First-principles data

amorphous InGaZnO₄ (a-InGaZnO₄), O atom (neighbours Ga at 1.77 Å (which has 4 O), Ga at 1.85 Å (4 O), Zn at 2.01 Å (4 O); 3.07 Å from the defect) at an O vacancy holding one H (charge +1; as H on metal; the missing O was bonded to 2 Ga and 1 Zn; nearest metals Ga at 1.8 Å, Zn at 1.8 Å, Ga at 2.9 Å, Zn at 3.8 Å and Ga at 3.9 Å) | LAK on r²SCAN geometries (remark: such values missed their lab check; a learned potential made the glass) | quadrupole coupling C_Q of ¹⁷O: 4.69 MHz | field-gradient asymmetry η: 0.35